formula, space group, case, functional, remark, result
a-Ga-Zn-O (cation ratio Ga:Zn = 1:1), -, "Ga atom (bonded to 4 O; 3.68 Å from the defect) at interstitial H (charge -1; as a hydroxyl; nearest metals Ga at 2.5 Å, Zn at 2.6 Å, Zn at 2.7 Å, Ga at 2.7 Å and Ga at 3.6 Å)", r2SCAN, "such values missed their lab check; a learned potential made the glass; metals trap two of the electrons; includes a lasting rearrangement of the glass; the sign means little, as η is near 1", ⁷¹Ga quadrupolar coupling constant C_Q 9.9 MHz; electric-field-gradient (EFG) asymmetry η 0.91
monoclinic HfO2, P21/c, "Nb on Hf's site next to Sr on Hf's site, charge -2, spin 1/2, about C1 symmetry, nucleus: O with 1 Hf at 1.98 Å, 1 Nb at 1.99 Å and 1 Sr at 2.43 Å, 1.99 Å from the atom with the most spin", r2SCAN on HSE06 geometries, "the sign means little, as η is near 1", ¹⁷O CQ 2.02 MHz
OH⁻-mediated Ge–Si bond scission in the SiGe model cluster Ge(SiH3)(OH)2-SiH3 in water, -, "1 further explicit water, etchant at 1 mol/L, associative path", LC-ωPBE-D3(BJ)/SMD//B3LYP-D4, "this method missed its lab check; with so few waters the separated reactants lie too high, so the etchant seems too reactive", Gibbs free energy of the product complex relative to the separated reactants at 25 °C -26.6 kJ mol⁻¹
CuAu-I ordered In0.5Ga0.5As, P-4m2, "Be–H defect pair (Be_Ga–H_i), In and Ga in alternate (001) planes (the real alloy is mostly random), charge 0, Cs symmetry, local vibrational mode: the 2nd highest of 6", r2SCAN, the cell may be too small, fraction of the mode's kinetic energy localized on the defect's Be atom 0.85; fraction of the mode's kinetic energy localized on the defect's H atom 0.09; mode kinetic energy fraction on As at 2.23 Å from the defect's Be 0.04; vibration angle of the defect's Be atom with respect to the c-axis 38 °
"H-transfer step from adsorbed CHCHCHCHCCH to the Ir(100) surface, CHCHCHCHCCH* → CHCHCCHCCH* + H*", -, -, rev-vdW-DF2, this method missed its lab check, Ea from the adsorbed reactant 0.67 eV
amorphous In-Ga oxide (In:Ga = 3:1), -, "O atom (bonded to 3 In; 2.54 Å from the defect) at an O vacancy (charge +2; the missing O was bonded to 2 In and 2 Ga; nearest metals Ga at 2.3 Å, In at 2.3 Å, Ga at 2.4 Å, In at 2.6 Å and Ga at 3.4 Å)", HSE06 on r2SCAN geometries, such values missed their lab check; a learned potential made the glass; includes a lasting rearrangement of the glass, ¹⁷O quadrupole coupling C_Q (eQV_zz/h) 4.84 MHz
α-alumina, R-3c, "C–Zn defect pair (C_Al–Zn_Al), charge +2, spin 1, about C1 symmetry, nucleus: O with 4 Al at 1.88 to 2.05 Å, 4.48 Å from the atom with the most spin", r2SCAN on HSE06 geometries, -, integrated spin magnetization in the atom's Voronoi volume 0.196 electrons
elementary step HCOOH* → HCOO* + H* on (CH3)3CN-covered Mo(110) with 2.9 preadsorbed (CH3)3CN per nm², -, 1.75 nm² cell, RPBE//rev-vdW-DF2, -, reverse Ea relative to isolated adsorbed products 1.72 eV
GaN (gallium nitride), -, "S–vacancy defect pair (S_N–V_Ga), charge 0, spin 1, about C1 symmetry, nucleus: Ga with 4 N at 1.93 to 1.96 Å, 1.93 Å from the atom with the most spin, the higher in isotropic coupling's size of 2 such", HSE06, -, ⁶⁹Ga quadrupolar coupling constant CQ 10.4 MHz; EFG asymmetry (Vxx − Vyy)/Vzz 0.15; integrated spin magnetization in the atom's Voronoi volume -0.007 electrons; s-projected spin magnetization within the atom's PAW sphere -0.006 electrons; PAW-sphere p spin population of the atom -0.012 electrons; Nd↑ − Nd↓ in the atom's PAW sphere 0.008 electrons
gaseous Ni(PF3)4, -, name: tetrakis(trifluorophosphine)nickel, binary-encounter-Bethe (BEB) theory on G0W0 levels//ωB97X-D3(BJ), not checked against measurements, Maxwellian EII rate coefficient at kT_e = 2 eV 2.6e-16 m³/s; Maxwellian EII rate coefficient at kT_e = 3 eV 2.2e-15 m³/s; Maxwellian EII rate coefficient at kT_e = 5 eV 1.7e-14 m³/s; Maxwellian EII rate coefficient at kT_e = 10 eV 1.2e-13 m³/s
reaction Ti(CH3CH(CH3)O)(CH3C(CH3)O)* → Ti(CH3CH(CH3)O)* + CH3C(CH3)O* on Si/Ti-terminated Ti5Si3(0001), -, -, rev-vdW-DF2, this method missed its lab check; the program warned about an electronic state; the saddle has no imaginary mode on a rigid slab, Ea from the adsorbed reactant 0.50 eV
gaseous SiH(N(CH2)(CH3))(N(CH3)2)2, -, -, ωB97X-D3(BJ), -, μ 0.51 D
ordered Hf0.5Zr0.5O2, Pc, "La–vacancy defect pair (La_Hf–V_O), polar orthorhombic phase, Hf and Zr in alternate (001) planes, charge 0, spin 1/2, on the O site with 2 Hf and 1 Zr at a mean 2.11 Å, about C1 symmetry, nucleus: Zr with 6 O at 2.04 to 2.23 Å, with the most spin", DD-PBE0 on HSE06 geometries, -, ⁹¹Zr quadrupole coupling constant CQ -50.9 MHz; integrated spin magnetization in the atom's Voronoi volume 0.304 electrons
an N vacancy with added Cl near the interface of Al2SiO5 on GaN(0001), -, "1.5 Å into the GaN from interface 1, the Ga face, (0001), of GaN against Al2SiO5", HSE06, one site in one model; not checked against measurements, binding energy with respect to free atomic chlorine for a Fermi level at the GaN conduction-band edge (positive means favourable) 0.60 eV
"(V_O + F) complex near the SiO2/4H-SiC interface, polar faces", -, "2.6 Å into the amorphous SiO2 from interface 1, the Si face, (0001), of 4H-SiC against SiO2", HISS, one site in one model; the passivant doesn't stay bonded at the defect; a nearby site is lower; a lower state of another sort isn't counted; not checked against measurements, "fluorine binding energy (positive when bound, relative to the free atom) for a charge-conserving reaction at q = 0 5.05 eV"
AlN (aluminum nitride), -, "Pd incorporated on the Al sublattice (Pd_Al), charge -2, spin 1/2, about Cs symmetry, nucleus: Pd with 4 N at 2.15 to 2.31 Å, part of the defect and with the most spin", HSE06, -, integrated spin magnetization in the atom's Voronoi volume 0.718 electrons; PAW-sphere p spin population of the atom 0.012 electrons; Nd↑ − Nd↓ in the atom's PAW sphere 0.644 electrons
monoclinic gallium oxide, -, "Zn–Li defect pair (Zn_Ga–Li_i), charge +1, spin 1/2, on the Ga site with 4 O at a mean 1.84 Å, about C1 symmetry, nucleus: O with 3 Ga at 1.88 to 2.03 Å, 2.31 Å from the atom with the most spin", HSE06, -, PAW-sphere p spin population of the atom 0.282 electrons
amorphous SiO2 with 4.1 OH groups/nm², -, "P atom (in ClOP; bonded to O and Cl, and to 2 O of the surface) of the adsorbed product of the step O-H* + O-POCl2* → (O)2POCl* + HCl (earlier: POCl3 binds at O-H and loses Cl as HCl), coverage 0.69 per nm²", PBEsol ΔSCF on r2SCAN+rVV10 geometries, "not checked against measurements; one small patch, and a learned potential made the glass; the surface is metastable, as it has a lower form; the product may have lower forms", P 2p3/2 core-level shift relative to P bonded to O and 3 Cl in gas-phase POCl3 -0.35 eV
"aqueous cleavage of the Ge-Si bond of Ge(OH)2-Si on an edge of a ten-atom cage cut from silicon and capped with H, as on a (100) face, with Si elsewhere (a cluster model of SiGe) by HF", -, "3 further explicit waters, etchant at 1 mol/L, a second alternative to the lowest path found, direct path with no adduct", LC-ωPBE-D3(BJ)/SMD//B3LYP-D4, this method missed its lab check; ωB97M-V's barriers for Ge and SiGe are far above those from measured etch rates, "ΔG‡(25 °C, largest rise from reactants or any earlier minimum) 150.2 kJ mol⁻¹"
bare rutile GeO2(110), -, "ordered monolayer of the alcohol C10H5F17O (R-OH → RO* + H*, R = 1H,1H,2H,2H-perfluorodecyl, H* on a surface anion), 2.24 molecules per nm², 2 per cell", optB88-vdW on rev-vdW-DF2 geometries, not checked against measurements; sensitive to the slab's thickness, monolayer formation energy per molecule from the uncoated substrate and the vapor (negative values favorable) -2.56 eV
"aqueous conversion of [Co(C2HO4)(H2O)5]²⁺ (octahedral, singlet, ligand bound by 1 carboxyl O, protonated at carboxyl O) to [Co(C2HO4)(H2O)4]²⁺ (octahedral, singlet, ligand bound by 2 carboxyl O, protonated at carboxyl O)", -, "balanced by liquid water; ligand, in any protonation state: oxalate", ωB97M-V/SMD//B3LYP-D4 with no outer waters, not checked against measurements, standard free energy change ΔG° at 25 °C -4.7 kJ mol⁻¹
NbN, P-6m2, "Pt migration by the vacancy mechanism, on Nb's site, paired with a vacancy of Nb, rich limits set by the pure elements or spontaneous vacancies, ignoring other compounds", PBEsol on r2SCAN geometries, the same calculation in r2SCAN missed its lab check; diffusion in real samples may be far faster, "Ea for diffusion, equilibrium cv, Nb-rich 5.96 eV; Ea for diffusion, equilibrium cv, N-rich 3.30 eV"
planar-constrained hexagonal h-ZnO with 4.17% of the cations replaced by Na and 4.17% by Al, -, "stress-free, one quasi-random Zn44Na2Al2O48 cell", LDA, not checked against measurements, relative energy (wurtzite phase = 0) 107.4 meV per formula unit
GaAs (gallium arsenide), -, "Ga–Te defect pair (Ga_As–Te_As), charge 0, spin 1/2, about Cs symmetry, nucleus: Ga with 1 Ga at 2.39 Å, 2 As at 2.44 Å and 1 Te at 2.77 Å, 2.39 Å from the atom with the most spin", PBEsol on HSE06 geometries, -, integrated spin magnetization in the atom's Voronoi volume 0.039 electrons